Simulation summary

| compound | space group | theory | formation energy [eV per atom] |
|---|---|---|---|
| tetragonal Ga1 Pd8 Sn2 | P4/mmm | r2SCAN meta-GGA | -0.50 |